InGa2Al3As6 in Pm, neutral As vacancy (site 5 of 6), 24-atom cell
functional: revPBE+D3(BJ)
remark: doubtful
total spin moment per cell: 0.177 μB
largest single-site spin moment (m_max): 0.022 μB

ordered Sc₀.₅In₀.₅N in P4/mmm
functional: HSE06 hybrid DFT
calculated min. direct gap: 1.931 eV

GeSi₁₁ in P3m1
functional: GFN1-xTB (tight binding)
calculated maximum bandgap in the neighbourhood of the Fermi energy: 0.392 eV
calculated energy gap between occupied and unoccupied states: 0.392 eV

SnSb, (100) film, about 15 Å thick, with Pb for the outermost Sn
functional: GGA-PBE
calculated band-gap energy: 0.00 eV

MnFeCo2 in P4mm
functional: DFT-LDA
remark: doubtful: it includes the strain energy of another functional's geometry
formation energy from the elements: 0.00 eV per atom

ordered InSb₀.₇₅As₀.₂₅ in P4̄3m
functional: PET-OMat-S (machine-learned potential)
K0: 37 GPa

zincblende cadmium selenide in F4̄3m
functional: MS2
remark: doubtful: it includes the strain energy of another functional's geometry
formation energy from the elements: -0.57 eV per atom
measured: CdSe (P63mc): formation enthalpy -136.1 kJ/mol (298 K)

dicopper antimonide (Cu₂Sb) in P4/nmm, Pb dopant on a Sb site, 1 in 8
functional: r2SCAN meta-GGA
ΔE_sub: 0.39 eV

ordered Cd₀.₂Zn₀.₈Se(112̄0) in R3m, 4.0 Å film
functional: SCAN
ionization potential (IP): 6.02 eV

Al₃NP₂ in Pm
functional: r2SCAN meta-GGA
average nearest-neighbor distance for aluminum atoms: 2.010 angstrom

Na₂CdSnS₄ in I4̄2m
functional: PET-OMat-S (machine-learned potential)
formation energy from the elements: -0.75 eV per atom

AlGaN2 in Cm
functional: GGA-PBEsol
mixing energy relative to GaN and AlN in the P63mc structure: 1.836 meV per atom